First-principles data

* Pt2GaSn (#11): DFT (r2SCAN) reflectance at a wavelength of 450 nm 49 %, reflectance at a wavelength of 550 nm 53 %, reflectance at a wavelength of 633 nm 56 %, reflectance at a wavelength of 650 nm 56 %
* GdScGe (I4/mmm): DFT (r2SCAN) reflectance at a wavelength of 450 nm 43 %, reflectance at a wavelength of 550 nm 48 %, reflectance at a wavelength of 633 nm 50 %, reflectance at a wavelength of 650 nm 49 %
* rock salt MnN: DFT (r2SCAN) reflectance at a wavelength of 450 nm 40 %, reflectance at a wavelength of 550 nm 53 %, reflectance at a wavelength of 633 nm 63 %, reflectance at a wavelength of 650 nm 65 %
* Ni5AlB2 (#71): DFT (r2SCAN) reflectance at a wavelength of 450 nm 48 %, reflectance at a wavelength of 550 nm 51 %, reflectance at a wavelength of 633 nm 60 %, reflectance at a wavelength of 650 nm 62 %
* La2RuAuN (#123): DFT (r2SCAN) reflectance at a wavelength of 450 nm 48 %, reflectance at a wavelength of 550 nm 59 %, reflectance at a wavelength of 633 nm 60 %, reflectance at a wavelength of 650 nm 60 %
* Y5RuAu2 (#55): DFT (r2SCAN) reflectance at a wavelength of 450 nm 43 %, reflectance at a wavelength of 550 nm 47 %, reflectance at a wavelength of 633 nm 49 %, reflectance at a wavelength of 650 nm 50 %
* SrSn3 (#99): DFT (r2SCAN) reflectance at a wavelength of 450 nm 68 %, reflectance at a wavelength of 550 nm 65 %, reflectance at a wavelength of 633 nm 64 %, reflectance at a wavelength of 650 nm 66 %
* Ca3Cu6Ga5 (Immm): DFT (r2SCAN) reflectance at a wavelength of 450 nm 53 %, reflectance at a wavelength of 550 nm 63 %, reflectance at a wavelength of 633 nm 64 %, reflectance at a wavelength of 650 nm 65 %
* Cu2CoSe4 (C2/m): DFT (r2SCAN) reflectance at a wavelength of 450 nm 58 %, reflectance at a wavelength of 550 nm 65 %, reflectance at a wavelength of 633 nm 63 %, reflectance at a wavelength of 650 nm 63 %
* Ag3Mg4F12 (#204): DFT (r2SCAN) reflectance at a wavelength of 450 nm 9 %, reflectance at a wavelength of 550 nm 6 %, reflectance at a wavelength of 633 nm 5 %, reflectance at a wavelength of 650 nm 5 %
* ScZr2Ru (#71): DFT (r2SCAN) reflectance at a wavelength of 450 nm 52 %, reflectance at a wavelength of 550 nm 56 %, reflectance at a wavelength of 633 nm 55 %, reflectance at a wavelength of 650 nm 55 %
* TaRuZn (#63): DFT (r2SCAN) reflectance at a wavelength of 450 nm 49 %, reflectance at a wavelength of 550 nm 47 %, reflectance at a wavelength of 633 nm 46 %, reflectance at a wavelength of 650 nm 45 %
* ErMo2Al4 (#139): DFT (r2SCAN) reflectance at a wavelength of 450 nm 46 %, reflectance at a wavelength of 550 nm 47 %, reflectance at a wavelength of 633 nm 53 %, reflectance at a wavelength of 650 nm 53 %
* Hf4CuInC2 (P-6m2): DFT (r2SCAN) reflectance at a wavelength of 450 nm 41 %, reflectance at a wavelength of 550 nm 37 %, reflectance at a wavelength of 633 nm 52 %, reflectance at a wavelength of 650 nm 52 %
* ScRu2Sb (Fm-3m): DFT (r2SCAN) reflectance at a wavelength of 450 nm 44 %, reflectance at a wavelength of 550 nm 56 %, reflectance at a wavelength of 633 nm 54 %, reflectance at a wavelength of 650 nm 53 %
* Pt8In2Bi (#123): DFT (r2SCAN) reflectance at a wavelength of 450 nm 64 %, reflectance at a wavelength of 550 nm 67 %, reflectance at a wavelength of 633 nm 69 %, reflectance at a wavelength of 650 nm 68 %
* AgIn6Sn (#2): DFT (r2SCAN) reflectance at a wavelength of 450 nm 81 %, reflectance at a wavelength of 550 nm 80 %, reflectance at a wavelength of 633 nm 82 %, reflectance at a wavelength of 650 nm 83 %
* SmCoSi (P4/nmm): DFT (r2SCAN) reflectance at a wavelength of 450 nm 38 %, reflectance at a wavelength of 550 nm 48 %, reflectance at a wavelength of 633 nm 46 %, reflectance at a wavelength of 650 nm 46 %
* LaIr2GaSi (#107): DFT (r2SCAN) reflectance at a wavelength of 450 nm 42 %, reflectance at a wavelength of 550 nm 45 %, reflectance at a wavelength of 633 nm 48 %, reflectance at a wavelength of 650 nm 48 %
* Hf2Cu2Zn15 (R-3m): DFT (r2SCAN) reflectance at a wavelength of 450 nm 52 %, reflectance at a wavelength of 550 nm 53 %, reflectance at a wavelength of 633 nm 55 %, reflectance at a wavelength of 650 nm 54 %
* Ca2Pt2Cd (#71): DFT (r2SCAN) reflectance at a wavelength of 450 nm 42 %, reflectance at a wavelength of 550 nm 47 %, reflectance at a wavelength of 633 nm 43 %, reflectance at a wavelength of 650 nm 45 %
* LaAu6Zn6 (#71): DFT (r2SCAN) reflectance at a wavelength of 450 nm 64 %, reflectance at a wavelength of 550 nm 71 %, reflectance at a wavelength of 633 nm 69 %, reflectance at a wavelength of 650 nm 69 %
* Ba2PdPt3 (R-3m): DFT (r2SCAN) reflectance at a wavelength of 450 nm 42 %, reflectance at a wavelength of 550 nm 59 %, reflectance at a wavelength of 633 nm 55 %, reflectance at a wavelength of 650 nm 55 %
* Ag6GeO4(SO4) (#141): DFT (r2SCAN) reflectance at a wavelength of 450 nm 21 %, reflectance at a wavelength of 550 nm 19 %, reflectance at a wavelength of 633 nm 19 %, reflectance at a wavelength of 650 nm 19 %